Within DFT (LDA), VPbSSe3 in P3m1 (on the lattice of VSnSSe3) is found to have a mean density of states in a window of roughly ±0.2 eV centred on EF of 0.644 states/eV per atom, a spin polarization around the Fermi energy of 31.37 % and a highest spin magnetic moment among all atomic sites of 0.991 Bohr magnetons.